First-principles data

low-density a-InGaZnO4 model with ρ = 4.75 g·cm⁻³, O atom (bonded to 2 In and 1 Ga; 2.92 Å from the defect) at interstitial H (charge +1; as a hydroxyl; nearest metals In at 2.5 Å, In at 2.5 Å, Zn at 2.6 Å, In at 2.7 Å and In at 2.7 Å) by r2SCAN (remark: such values missed their lab check; a learned potential made the glass) => ¹⁷O quadrupolar coupling constant C_Q 4.15 MHz, η (EFG) 0.29